Calculated properties

1. NiCp(NO) adsorbed on Si-terminated NiSi2(111) precovered with 15.6 Ni per nm², slab cell with a surface area of 1.15 nm²: rev-vdW-DF2 shortest Ni_ads–Ni_surf distance 2.33 angstrom, minimum adsorbate–surface Ni–Si distance 2.66 angstrom, minimum adsorbate–surface C–Ni distance 2.09 angstrom, minimum adsorbate–surface H–Ni distance 1.80 angstrom, minimum adsorbate–surface N–Ni distance 1.82 angstrom, d_max(C-C) within the adsorbate 1.46 angstrom
2. NiCl2/Ni(111): rev-vdW-DF2 shortest Ni_ads–Ni_surf distance 2.31 angstrom, minimum adsorbate–surface Cl–Ni distance 2.27 angstrom, longest Ni-Cl bond length in the adsorbate 2.18 angstrom